First-principles data

## Sn2ZrTiO6 [Pmm2], +1.5% uniaxial strain along [010]
DFT-r2SCAN results
computed minimum direct band gap: 1.832 eV

## lithium aluminum disulfide (LiAlS2) [P3m1]
GW (G0W0 from PBE) results
computed minimum direct band gap: 3.286 eV

## nickel disilicide (NiSi2) [Fm-3m], +3% biaxial strain in the (111) plane
vdW-DF-C09 results
N(EF): 0.317 states/eV per atom
mean Fermi velocity ⟨vF⟩: 6.642 10⁵ m/s
mean biaxial stress (tension positive): 7.304 GPa

## CuH4VO4 [P-1]
r²SCAN+rVV10 results
remark: doubtful: it includes the strain energy of another functional's geometry
formation energy from the elements: -1.31 eV per atom

## K2TaSbO6 [Fm-3m]
DFT-r2SCAN results
lowest zone-center optical phonon frequency (negative if imaginary): 155.6 cm⁻¹
relative permittivity εr (electronic contribution, averaged over directions): 4.183
zero-frequency electronic refractive index (directional average): 2.045
Δn (ne − no): 0.000

## K3ScCl6 [Fm-3m]
DFT-HSE06 results
computed bandgap energy: 5.65 eV

## Ga3Al3N5As [Cm], +2% biaxial strain in the (001) plane
MACE-MPA-0 (machine-learned potential) results
strain energy: 7.836 meV/atom
mean biaxial stress (tension positive): 4.784 GPa

## cubic zinc sulfide
PW91 results
computed bandgap energy: 1.98 eV
measured: band gap 3.66 eV (β)